Calculated properties

| Formula | System | Theory | Remark | E_seg (best site, relative to the matching site in bulk NiAl, negative if bound) [eV] |
|---|---|---|---|---|
| CsCl-type NiAl bicrystal with Ni-for-Al substitution at its Σ5 (210)[001] symmetric tilt boundary | solute coverage 1.36 atoms/nm² | RPBE | not checked against measurements | -0.31 |